monoclinic HfO2 in P21/c, Br on O's site, charge +2, spin 1/2, on the O site with 3 Hf at a mean 2.08 Å, about C1 symmetry, nucleus: O with 4 Hf at 2.17 to 2.28 Å, 4.89 Å from the atom with the most spin / PBEsol on HSE06 geometries (remark: this charge is never the stable one) / isotropic hyperfine parameter a for ¹⁷O -6.04 MHz / electron–nuclear dipolar coupling constant T for ¹⁷O (A∥ = A_iso + 2T) -6.00 MHz / ¹⁷O nuclear quadrupole coupling e²Qq/h -0.63 MHz / net spin within the atom's Voronoi cell 0.039 electrons
A-La2O3, Hf_La-O_i pair, charge +2, spin 1/2, about C1 symmetry, nucleus: O with 1 Hf at 2.05 Å and 3 La at 2.43 to 3.03 Å, 2.43 Å from the atom with the most spin / DD-PBE0 on HSE06 geometries / isotropic hyperfine parameter a for ¹⁷O -41.9 MHz / electron–nuclear dipolar coupling constant T for ¹⁷O (A∥ = A_iso + 2T) -42.1 MHz / ¹⁷O nuclear quadrupole coupling e²Qq/h -4.78 MHz / net spin within the atom's Voronoi cell 0.262 electrons
ordered Hf0.5Zr0.5O2 in Pc, Zn_Hf, polar orthorhombic phase, Hf and Zr in alternate (001) planes, charge -1, spin 1/2, about C1 symmetry, nucleus: O with 1 Zn at 2.09 Å, 1 Hf at 2.26 Å and 1 Zr at 2.28 Å, with the most spin / DD-PBE0 on HSE06 geometries (remark: this charge is never the stable one) / isotropic hyperfine parameter a for ¹⁷O -45.0 MHz / electron–nuclear dipolar coupling constant T for ¹⁷O (A∥ = A_iso + 2T) -123 MHz / ¹⁷O nuclear quadrupole coupling e²Qq/h -13.7 MHz / net spin within the atom's Voronoi cell 0.828 electrons
MgO in Fm-3m, Ti on Mg's site next to a vacancy of Mg, charge -2, spin 1, about C2v symmetry, nucleus: O with 5 Mg at 1.98 to 2.05 Å, 3.65 Å from the atom with the most spin, mean of 2 alike / PBEsol on HSE06 geometries / isotropic hyperfine parameter a for ¹⁷O -0.82 MHz / electron–nuclear dipolar coupling constant T for ¹⁷O (A∥ = A_iso + 2T) -0.22 MHz / ¹⁷O nuclear quadrupole coupling e²Qq/h 1.43 MHz / net spin within the atom's Voronoi cell 0.002 electrons
α-quartz SiO2 in P3221, Bi_Si, charge 0, spin 1/2, about C1 symmetry, nucleus: O with 1 Si at 1.60 Å and 1 Bi at 2.02 Å, 3.15 Å from the atom with the most spin / r2SCAN on HSE06 geometries (remark: in a test radical the isotropic part was over 25% off the all-electron value) / isotropic hyperfine parameter a for ¹⁷O -55.3 MHz / electron–nuclear dipolar coupling constant T for ¹⁷O (A∥ = A_iso + 2T) -11.3 MHz
α-Al2O3, C_O-Ga_Al pair, charge +3, spin 1/2, about C1 symmetry, nucleus: O with 4 Al at 1.85 to 2.01 Å, 2.49 Å from the atom with the most spin / HSE06 / isotropic hyperfine parameter a for ¹⁷O -17.8 MHz / electron–nuclear dipolar coupling constant T for ¹⁷O (A∥ = A_iso + 2T) -7.28 MHz / ¹⁷O nuclear quadrupole coupling e²Qq/h 2.83 MHz / quadrupole asymmetry parameter 0.28 / net spin within the atom's Voronoi cell 0.043 electrons / Ns↑ − Ns↓ in the atom's PAW sphere 0.002 electrons
cubic Y2O3 in Ia-3, Al on Y's site next to a vacancy of O, charge -1, spin 1/2, on the Y site with 6 O at a mean 2.28 Å, about C1 symmetry, nucleus: O with 4 Y at 2.24 to 2.34 Å, 6.18 Å from the atom with the most spin / r2SCAN on HSE06 geometries (remark: in a test radical the isotropic part was over 25% off the all-electron value) / isotropic hyperfine parameter a for ¹⁷O -9.29 MHz / electron–nuclear dipolar coupling constant T for ¹⁷O (A∥ = A_iso + 2T) -1.25 MHz
rutile SnO2 in P42/mnm, N on O's site next to Zn on Sn's site, charge 0, spin 1/2, about C1 symmetry, nucleus: O with 3 Sn at 2.05 to 2.08 Å, 2.8 Å from the atom with the most spin / r2SCAN on HSE06 geometries (remark: in a test radical the isotropic part was over 25% off the all-electron value) / isotropic hyperfine parameter a for ¹⁷O -10.9 MHz / electron–nuclear dipolar coupling constant T for ¹⁷O (A∥ = A_iso + 2T) -5.56 MHz
anatase TiO2 in I41/amd, Mn on Ti's site, charge +1, spin 2, about Cs symmetry, nucleus: O with 3 Ti at 1.92 to 2.00 Å, 4.27 Å from the atom with the most spin, mean of 2 alike / r2SCAN on HSE06 geometries (remark: a lower, rearranged state exists; a state with opposed spins is lower; the ground state is unsure; in a test radical the isotropic part was over 25% off the all-electron value) / isotropic hyperfine parameter a for ¹⁷O -2.57 MHz / electron–nuclear dipolar coupling constant T for ¹⁷O (A∥ = A_iso + 2T) -2.01 MHz
monoclinic ZrO2, C_O-Y_Zr pair, charge +2, spin 1/2, on the O site with 3 Zr at a mean 2.09 Å, about C1 symmetry, nucleus: O with 1 C at 1.37 Å, 1 Zr at 2.15 Å and 1 Y at 2.30 Å, 1.37 Å from the atom with the most spin / HSE06 / isotropic hyperfine parameter a for ¹⁷O -13.3 MHz / electron–nuclear dipolar coupling constant T for ¹⁷O (A∥ = A_iso + 2T) -21.0 MHz / ¹⁷O nuclear quadrupole coupling e²Qq/h -7.53 MHz / quadrupole asymmetry parameter 0.49 / net spin within the atom's Voronoi cell 0.120 electrons / Ns↑ − Ns↓ in the atom's PAW sphere 0.002 electrons
alpha-quartz GeO2 in P3121, F_O-F_O pair, charge +1, spin 1/2, about C1 symmetry, nucleus: O with 2 Ge at 1.73 to 1.74 Å, 1.73 Å from the atom with the most spin / r2SCAN on HSE06 geometries (remark: this charge is never the stable one; in a test radical the isotropic part was over 25% off the all-electron value) / isotropic hyperfine parameter a for ¹⁷O -135 MHz / electron–nuclear dipolar coupling constant T for ¹⁷O (A∥ = A_iso + 2T) -10.4 MHz
wurtzite ZnO in P63mc, Ag_Zn-Li_Zn pair, charge -1, spin 1/2, about Cs symmetry, nucleus: O with 2 Zn at 1.92 Å, 1 Ag at 2.02 Å and 1 Li at 2.09 Å, 2.02 Å from the atom with the most spin / DD-PBE0 on HSE06 geometries / isotropic hyperfine parameter a for ¹⁷O -25.3 MHz / electron–nuclear dipolar coupling constant T for ¹⁷O (A∥ = A_iso + 2T) -41.9 MHz / ¹⁷O nuclear quadrupole coupling e²Qq/h -4.75 MHz / net spin within the atom's Voronoi cell 0.254 electrons